Calculated properties

When La1 Rh3 (R-3m) is calculated with r²SCAN, the ρλ product along the least favorable axis is 14.1 ×10⁻¹⁶ Ω m². We ran r²SCAN+U on Cr1 O6 V2 (P-1) and found that its average Bader volume of Cr is 8.0 Å^3, its average Bader volume of V is 7.6 Å^3 and its average Bader volume of O is 14.6 Å^3. When Ba3 In1 Zn1 (Cmcm) is calculated with r²SCAN+rVV10, the interband contribution to ε<sub>2</sub> at 0.5 eV is 54, the interband contribution to ε<sub>2</sub> at 0.75 eV is 40, the interband contribution to ε<sub>2</sub> at 1 eV is 32, the interband contribution to ε<sub>2</sub> at 1.25 eV is 21, the interband contribution to ε<sub>2</sub> at 1.5 eV is 16 and the interband contribution to ε<sub>2</sub> at 2 eV is 12. When Cr1 Mn2 (P-3m1) is calculated with r²SCAN, the interband contribution to ε<sub>2</sub> at 0.5 eV is 105, the interband contribution to ε<sub>2</sub> at 0.75 eV is 37, the interband contribution to ε<sub>2</sub> at 1 eV is 20, the interband contribution to ε<sub>2</sub> at 1.25 eV is 11, the interband contribution to ε<sub>2</sub> at 1.5 eV is 7.9 and the interband contribution to ε<sub>2</sub> at 2 eV is 5.2. When C<sub>10</sub>H<sub>13</sub>Cl<sub>3</sub>N<sub>4</sub>Ni (Cc) is calculated with HSE06, the calculated band gap is 3.1 eV. We ran r²SCAN on TiVWIr (F-43m) and found that its optical dielectric constant (real part, 633 nm) is -4.9 and its ε<sub>2</sub> at 633 nm is 31. When Cs2CaGeCl6 (Fm-3m) is calculated with r²SCAN+rVV10, the nearest-neighbour bond length d(Ge–Cl) is 2.63 angstrom, the nearest-neighbour bond length d(Ca–Cl) is 2.69 angstrom and the nearest-neighbour bond length d(Cs–Cl) is 3.76 angstrom. When I1 O6 Rb5 (C2/m) is calculated with r²SCAN, the electron DOS effective mass is 0.47 mₑ, the conduction band effective density of states N<sub>c</sub> at 300 K is 8.1e+18 cm⁻³, the CB1–CB2 separation is 2.99 eV, the effective mass of holes is 9.4 mₑ, the hole DOS mass m<sub>dh</sub> is 18 mₑ and the N<sub>v</sub> at 300 K is 1.9e+21 cm⁻³.